DFT results

TaNbO2I6 (Cm); r2SCAN+D3(BJ)-ATM (remark: doubtful: it includes the strain energy of another functional's geometry); energy of mixing from NbOI3 and TaOI3 in the C2/m structure -0.124 meV/atom